Calculated properties

We ran HISS on Al_Co in Ta4RhCo (space group No. 124) (1 in 4) and found that its density of states N(E) averaged over approximately E_F ± 0.4 eV is 0.597 states/eV per atom.